formula & space group & theory & DOS(E$_{F}$) [per eV per atom] \\
\hline
orthorhombic Zr$_{2}$Ir$_{5}$Sn & Pbam & r²SCAN & 0.34 \\